Calculated properties

Crystal, Symmetry, Case, Theory, Remark, net magnetic moment μ [μ_B/atom], lab value
CrLiF4, P2/m, -, PBE, -, 0.50, -
CV2(11-20) surface, P-3m1, 7.2 Å film, PBEsol, -, 0.17, -
CuCo9(010) surface, Amm2, 12.5 Å film, PBE, -, 1.52, -
CoPt2Ni2, Imm2, "(010) surface, 3.6 Å film", PBEsol, -, 0.90, -
Ni2Rh3(100) surface, C2/m, 7.5 Å film, PBE, -, 0.43, -
ZnMn2S3(001) surface, Immm, 5.3 Å film, HSE03, not the ground state, 1.67, -
FeLaSi(100) surface, P4/nmm, 4.0 Å film, r2SCAN+rVV10, -, 0.34, -
L11 PtCo, -, -, PBEsol, -, 1.07, "PtCo (tetragonal, P4/mmm): saturation moment per atom 1.18 μB"
FeCo(11-20) surface, R-3m, 3.7 Å film, PBEsol, -, 2.26, -
ordered Mg0.5Cd0.5Cr2Se4, F-43m, -, PBE, -, 0.86, -
NiPdCoMn(110) surface, Pmm2, 8.5 Å film, r2SCAN, -, 1.73, -
CuCo(11-20) surface, P-6m2, 6.2 Å film, PBEsol, -, 0.88, -
VLi2O3, Cc, -, r2SCANh, -, 0.17, -
Ga2FeS4, P-3m1, -, r2SCAN, -, 0.57, -
Ge2RhVTe6, R3, "freestanding sheet, 1 layer", PBE+D3(BJ), -, 0.21, -
Cu8Ag4NiCo3, P3m1, -, PBEsol, -, 0.33, -